Formula & Symmetry & Theory & Remark & 11 component of the elastic stiffness tensor in Voigt notation [GPa] & 12 component of the elastic stiffness tensor in Voigt notation [GPa] & 13 component of the elastic stiffness tensor in Voigt notation [GPa] & 33 component of the elastic stiffness tensor in Voigt notation [GPa] & 44 component of the elastic stiffness tensor in Voigt notation [GPa] & 66 component of the elastic stiffness tensor in Voigt notation [GPa] \\
\hline
CaAu$_{5}$Zn & I$\bar{4}$m2 & r²SCAN & elastically unstable & 121 & 127 & 82.7 & 194 & 14.7 & 24.5 \\